Within r²SCAN, tetragonal Pd5AlGe [P4/mmm] (in the Pd5SnGe lattice) is found to have a density of states within about 0.2 eV of the Fermi level of 0.295 states/eV per atom.
Within WC, WC-type ruthenium monoboride is found to have a density of states within about 0.2 eV of the Fermi level of 0.281 states/eV per atom and a mean Fermi velocity of 6.522 10⁵ m/s.
Within r²SCAN+rVV10, orthorhombic Ni2AgAl3 [Cmmm] is found to have a density of states within about 0.2 eV of the Fermi level of 0.292 states/eV per atom.
Within WC, trigonal Ba2Ni3 [P-3m1] (remark: doubtful) is found to have a density of states within about 0.2 eV of the Fermi level of 1.010 states/eV per atom.
trigonal InGa3PSb3 [P3m1] was studied in r²SCAN+rVV10, where its density of states within about 0.2 eV of the Fermi level equals 0.064 states/eV per atom.
inverse Heusler Fe2CoSi [F-43m] (biaxially strained by +0.75% in the (001) plane) was studied in SCAN+rVV10, where its density of states within about 0.2 eV of the Fermi level equals 0.359 states/eV per atom, its mean Fermi velocity equals 4.449 10⁵ m/s, its spin polarisation near the Fermi level equals 48.89 %, its largest spin moment on one atom equals 2.773 μB, its energy relative to the unstrained cell equals 1.351 meV/atom and its mean in-plane stress, positive in tension equals 2.476 GPa.
monoclinic W2V2Si3Ge [Pm] (in the W2Ti2Si3Ge lattice) was studied in WC, where its density of states within about 0.2 eV of the Fermi level equals 0.729 states/eV per atom.
Within WC, orthorhombic Lu2Pd2Si [Immm] (remark: doubtful) is found to have a density of states within about 0.2 eV of the Fermi level of 0.624 states/eV per atom.
trigonal BaNiBiO6 [P312] (in the BaPtBiO6 lattice) was studied in WC, where its density of states within about 0.2 eV of the Fermi level equals 0.906 states/eV per atom, its spin polarisation near the Fermi level equals -84.76 % and its largest spin moment on one atom equals 0.260 μB.
rhombohedral AlNi [R-3m] was studied in optB86b-vdW, where its density of states within about 0.2 eV of the Fermi level equals 0.397 states/eV per atom and its mean Fermi velocity equals 6.402 10⁵ m/s.
Within LDA, MgHf3N [Pm-3m] is found to have a density of states within about 0.2 eV of the Fermi level of 0.476 states/eV per atom, a shear modulus (Hill average) of 77.67 GPa, a Young's modulus (Hill average) of 200.1 GPa, an elastic constant C11 of 271.9 GPa, an elastic constant C12 of 100.2 GPa and an elastic constant C44 of 72.64 GPa.
TiCo2Ge [Fm-3m] (+2% biaxial strain in the (110) plane, other dimensions held) was studied in SCAN, where its density of states within about 0.2 eV of the Fermi level equals 0.203 states/eV per atom, its mean Fermi velocity equals 4.511 10⁵ m/s, its spin polarisation near the Fermi level equals 99.91 % and its largest spin moment on one atom equals 1.227 μB.
Nb2WAl [Fm-3m] was studied in MS2, where its density of states within about 0.2 eV of the Fermi level equals 1.098 states/eV per atom and its mean Fermi velocity equals 2.767 10⁵ m/s.
monoclinic TiAl5 [Cm] was studied in HSE12, where its density of states within about 0.2 eV of the Fermi level equals 0.324 states/eV per atom.
monoclinic Cu2VTeS3 [Cm] was studied in HSE06+D3(BJ), where its density of states within about 0.2 eV of the Fermi level equals 0.336 states/eV per atom.
BaMnGa2Ge [P4/mmm] (-1.2% biaxial strain in the (100) plane) was studied in HSE, where its density of states within about 0.2 eV of the Fermi level equals 0.288 states/eV per atom, its energy relative to the unstrained cell equals 4.407 meV/atom and its mean in-plane stress, positive in tension equals -3.005 GPa.
Within sX-LDA, tetragonal RhAu2Zn4 [I4/mmm] is found to have a density of states within about 0.2 eV of the Fermi level of 0.206 states/eV per atom.
Within GGA-PBEsol, rock-salt scandium(III) nitride [Fm-3m] (biaxially strained by -1.5% in the (110) plane) is found to have a density of states within about 0.2 eV of the Fermi level of 0.033 states/eV per atom, an energy relative to the unstrained cell of 7.929 meV/atom and a mean in-plane stress, positive in tension of -7.756 GPa.
Within TM, hexagonal BaCu3B2 [P6/mmm] is found to have a density of states within about 0.2 eV of the Fermi level of 0.393 states/eV per atom.
cubic ZrPtNi4 [F-43m] (under 5 GPa pressure) was studied in HSE, where its density of states within about 0.2 eV of the Fermi level equals 0.562 states/eV per atom.
Within rev-vdW-DF2, orthorhombic ZnPd2Al4 [Cmmm] is found to have a density of states within about 0.2 eV of the Fermi level of 0.222 states/eV per atom.
Within HSE, tetragonal DyCoSi3 [I4mm] is found to have a density of states within about 0.2 eV of the Fermi level of 0.834 states/eV per atom, a spin polarisation near the Fermi level of -74.77 % and a largest spin moment on one atom of 4.694 μB.
Within GGA-PBEsol, tetragonal Mg6CuAg [I4/mmm] is found to have a density of states within about 0.2 eV of the Fermi level of 0.324 states/eV per atom.
BaSrPtBr [P21/m] was studied in GGA-PBEsol, where its density of states within about 0.2 eV of the Fermi level equals 0.379 states/eV per atom, its shear modulus (Hill average) equals 14.48 GPa, its Young's modulus (Hill average) equals 37.95 GPa, its Poisson's ratio (Hill average) equals 0.311, its longitudinal speed of sound in a polycrystal equals 2.812 km/s and its transverse speed of sound in a polycrystal equals 1.473 km/s.
Within HSE, hexagonal AuCd5 [P-62m] is found to have a density of states within about 0.2 eV of the Fermi level of 0.178 states/eV per atom.
hexagonal SrZnGa4 [P6/mmm] was studied in GGA-PBEsol, where its density of states within about 0.2 eV of the Fermi level equals 0.419 states/eV per atom, its Drude plasma energy (mean over directions) equals 6.665 eV, its Drude plasma energy (in the basal plane) equals 7.532 eV, its Drude plasma energy (along c) equals 4.451 eV, its resistivity times mean free path, ρλ (mean over directions) equals 10.92 10⁻¹⁶ Ω m² and its resistivity times mean free path, ρλ (in the basal plane) equals 9.070 10⁻¹⁶ Ω m².
Within WC, rhombohedral Sc2InO [R-3m] is found to have a density of states within about 0.2 eV of the Fermi level of 0.297 states/eV per atom and a mean Fermi velocity of 5.328 10⁵ m/s.
tetragonal Ir5Ni [P4/mmm] was studied in r²SCAN, where its density of states within about 0.2 eV of the Fermi level equals 0.954 states/eV per atom.
Within HSE, tetragonal Zn5AuCu2 [I4/mmm] (in the Pd5AuCu2 lattice) is found to have a density of states within about 0.2 eV of the Fermi level of 0.238 states/eV per atom.
Within r²SCAN+rVV10, orthorhombic TaCo [Cmcm] is found to have a density of states within about 0.2 eV of the Fermi level of 0.415 states/eV per atom and a mean Fermi velocity of 3.038 10⁵ m/s.
orthorhombic AuCuGaAl [Cmme] was studied in HSE12s+SOC, where its density of states within about 0.2 eV of the Fermi level equals 0.230 states/eV per atom.
Within HSE12s, CaLu3 [P-6m2] is found to have a density of states within about 0.2 eV of the Fermi level of 1.139 states/eV per atom and a mean Fermi velocity of 1.764 10⁵ m/s.